{"compound": "BaMg2Sb2", "space_group": "I4/mmm, no. 139", "experiment": "BaMg2Sb2 (Al2CaSi2 type, P-3m1): density 4.47 g/cm³ (X-ray density)", "method": "r2SCAN meta-GGA", "lattice constant a [Å]": 4.572, "lattice parameter c [Å]": 14.82, "density [g/cm³]": 4.604, "average nearest-neighbor distance ⟨dNN⟩ [Å]": 3.057, "d_min(Mg–any atom) [Å]": 2.876}
{"compound": "MnNi2AuN", "space_group": "P4/mmm", "method": "r2SCAN meta-GGA", "lattice constant a [Å]": 3.842, "lattice parameter c [Å]": 3.935, "density [g/cm³]": 10.96, "average nearest-neighbor distance ⟨dNN⟩ [Å]": 2.090, "mean interatomic distance between manganese and its 2 nearest neighbouring atoms [Å]": 1.967}
{"compound": "NiCu4", "space_group": "I4/m", "system": "-2.4% biaxial strain in the (001) plane", "method": "r2SCAN meta-GGA", "lattice constant a [Å]": 5.469, "lattice parameter c [Å]": 3.675, "density [g/cm³]": 9.451, "average nearest-neighbor distance ⟨dNN⟩ [Å]": 2.441, "d_min(Cu–first shell) [Å]": 2.440, "first-shell Cu bond distance (max.) [Å]": 2.530}
{"compound": "Ag2In3", "space_group": "P-3m1, no. 164", "method": "r2SCAN meta-GGA", "lattice constant a [Å]": 4.730, "lattice parameter c [Å]": 5.904, "density [g/cm³]": 8.130, "average nearest-neighbor distance ⟨dNN⟩ [Å]": 2.866}
{"compound": "AlRhNiZn", "space_group": "Imm2", "method": "DFT (PBEsol)", "lattice constant a [Å]": 4.141, "length of lattice vector b [Å]": 4.143, "lattice parameter c [Å]": 5.797, "density [g/cm³]": 8.480, "average nearest-neighbor distance ⟨dNN⟩ [Å]": 2.527, "mean interatomic distance between nickel and its 8 nearest neighbouring atoms [Å]": 2.528}
{"compound": "Bi2S3 (bismuth sulfide)", "space_group": "R-3c, no. 167", "system": "+0.8% uniaxial deformation along [0001]", "experiment": "unstrained Bi2S3 (bismuthinite, Pnma): density 6.806 g/cm³ (from unit cell)", "method": "HSE06 hybrid DFT", "lattice constant a [Å]": 7.203, "lattice parameter c [Å]": 18.68, "density [g/cm³]": 6.104, "average nearest-neighbor distance ⟨dNN⟩ [Å]": 2.748, "d_min(Bi–first shell) [Å]": 2.748, "first-shell Bi bond distance (max.) [Å]": 2.893}
{"compound": "Ga2S2Te", "space_group": "I41md, no. 109", "method": "r2SCAN meta-GGA", "lattice constant a [Å]": 7.139, "lattice parameter c [Å]": 10.23, "density [g/cm³]": 4.220, "average nearest-neighbor distance ⟨dNN⟩ [Å]": 2.350, "d_min(Te–first shell) [Å]": 2.561, "first-shell Te bond distance (max.) [Å]": 2.561}
{"compound": "Al3P2As", "space_group": "C222, no. 21", "system": "under 4.5 GPa", "method": "r2SCAN meta-GGA", "lattice constant a [Å]": 5.452, "length of lattice vector b [Å]": 16.35, "lattice parameter c [Å]": 5.452, "density [g/cm³]": 2.976, "average nearest-neighbor distance ⟨dNN⟩ [Å]": 2.349, "d_min(P–first shell) [Å]": 2.338}